Within mBJ, a cadmium substitutional on scandium in ordered Sc₀.₈Al₀.₂N [I4/m, no. 87] (1 in 12) is found to have a theoretical widest band gap in the vicinity of the Fermi level of 1.648 eV and a theoretical E_LUMO − E_HOMO of 0.000 eV. The (100) face of SiTa₃ [I-4, no. 82] (10.2 Å film) was studied in SevenNet-0 (machine-learned potential), where its γ_surf equals 2.6 J m-2. A cadmium substitutional on aluminum in ordered In₀.₅Al₀.₅P₀.₅As₀.₅ [P-4m2, no. 115] (6.25% Cd) was studied in r²SCAN, where its lattice parameter a equals 4.088 Å, its lattice parameter c equals 11.65 Å, its average distance from the impurity site to the 4 nearest atoms equals 2.585 Å and its change in average atomic volume equals 0.649 %. The (010) face of Cs₂Pb₂STe₂ [C2/m, no. 12] (7.9 Å film) was studied in HSE06, where its theoretical minimum vertical band gap equals 2.213 eV.